First-principles data

the Cu monomer on a monolayer of Ir strained pseudomorphically to Rh(111) was studied in transition-state theory on r2SCAN+rVV10 with PBEsol's prefactor (remark: not checked against measurements; the program warned about an electronic state; the slab's magnetism may be an artefact; the added element's arrangement is assumed; only a scale, as the barrier is under 3 kT), where its jump rate per path along the easiest diffusion direction at 400 °C equals 1.4e+11 s⁻¹.
Cl_1 on Cu(100) was studied in transition-state theory on PBEsol with r2SCAN+rVV10's prefactor (remark: the same calculation in r2SCAN+rVV10 missed its lab check on barriers), where its jump rate per path along the easiest diffusion direction at 25 °C equals 7e+09 s⁻¹ and its jump rate per path along the easiest diffusion direction at 100 °C equals 2e+10 s⁻¹.